Calculated properties

Within revPBE+D3(BJ), a two-dimensional (2D) nanosheet of ordered InSe0.5S0.5 (No. 164) (3 layers) (remark: doubtful) is found to have an IP of 5.5 eV.